With r2SCAN+rVV10, we obtain for CsAgHfSe2S (Pnma) a shear modulus μ of 21 GPa and a Young's modulus of 53 GPa. With DFT-r2SCAN, we obtain for Ti2Ta3Ni13Te2 (P-4m2) a shear modulus μ of 40 GPa and a Young's modulus of 100 GPa. Calculations on CuBe4AlO6 (R-3m) with r2SCAN+U yield a shear modulus μ of 125 GPa and a Young's modulus of 314 GPa. With r2SCAN+rVV10, we obtain for AlZr3GeSiTe3 (Pmn21) a shear modulus μ of 62 GPa and a Young's modulus of 152 GPa. Calculations on LuZr2TaPbC3 (P-6m2) with DFT-r2SCAN yield a shear modulus μ of 104 GPa and a Young's modulus of 256 GPa. Calculations on Zn2AsBr (Pna21) with r2SCAN+rVV10 yield a shear modulus μ of 17 GPa and a Young's modulus of 44 GPa. With DFT-r2SCAN, we obtain for K2Ba10Sb(BO3)6I (I4/mcm) a shear modulus μ of 22 GPa and a Young's modulus of 59 GPa. Calculations on La2Mo3O12 (C2/c) with r2SCAN+U yield a shear modulus μ of 29 GPa and a Young's modulus of 74 GPa. Calculations on RbSi2P3 (C2/c) with DFT-r2SCAN yield a shear modulus μ of 26 GPa and a Young's modulus of 66 GPa. With DFT-r2SCAN, we obtain for Ti6CO2 (P-31m) a shear modulus μ of 80 GPa and a Young's modulus of 212 GPa. Calculations on LiCa2AsSe (P63/mmc) with r2SCAN+rVV10 yield a shear modulus μ of 39 GPa and a Young's modulus of 93 GPa. With r2SCAN+rVV10, we obtain for Ba3(O2)7 (C2/m) a shear modulus μ of 11 GPa and a Young's modulus of 31 GPa. With DFT-PBEsol, we obtain for CsTi4Mo6In4 (P4/mmm) a shear modulus μ of 24 GPa and a Young's modulus of 64 GPa. Calculations on Fe3Pt2Al (P2/m) with DFT-r2SCAN yield a shear modulus μ of 60 GPa and a Young's modulus of 164 GPa. Calculations on WNi5Cu3 (Pmmn) with DFT-r2SCAN yield a shear modulus μ of 87 GPa and a Young's modulus of 231 GPa. With DFT-r2SCAN, we obtain for BaLa3Ru7IrB8 (P-1) a shear modulus μ of 56 GPa and a Young's modulus of 152 GPa. With DFT-r2SCAN, we obtain for Sr3PtHf2O9 (P21/c) a shear modulus μ of 89 GPa and a Young's modulus of 227 GPa.